Simulation summary

Task: estimate the MACE-MPA-0 (machine-learned potential) result for orthorhombic BeHgMgS$_3$ (space group Imm2, #44).
Answer: compression modulus 60 GPa

Task: estimate the SCAN result for monoclinic SrNiCuAu (space group Pm, #6).
Answer: computed E$_g$ 0.00 eV

Q: What does r2SCAN give for orthorhombic In$_6$PSb$_5$ (space group Pmmm, #47)?
A: The mean atomic volume is 25.9 Å^3/atom.

Task: estimate the HSE06+D3 result for C2H8Cl2N4Se2Zn (space group P-1) (remark: doubtful).
Answer: reciprocal of the direction-averaged inverse hole effective mass 4.166 mₑ

Task: estimate the MACE-MPA-0 (machine-learned potential) result for orthorhombic CrCo$_5$ (space group Amm2, #38).
Answer: lowest Γ-point phonon frequency excluding acoustic modes (imaginary reported as negative) 118.8 1/cm

Q: What does PBEsol give for orthorhombic GdCoPbSi$_2$ (space group Ama2, #40)?
A: The mass per unit volume is 8.678 g/cc, the mean nearest-neighbor separation is 2.449 Å, the a-axis length is 6.106 Å, the b is 6.162 Å and the unit cell dimension c is 9.755 Å.

Task: estimate the rev-vdW-DF2 result for Pt2S2SeTe (space group P21/m) (at 2 GPa).
Answer: mean atomic volume 19.8 Å^3/atom

Q: What does WC give for orthorhombic Ag$_2$SiSe$_3$ (space group Cmc2$_1$, #36)?
A: The reciprocal of the direction-averaged inverse hole effective mass is 0.674 mₑ.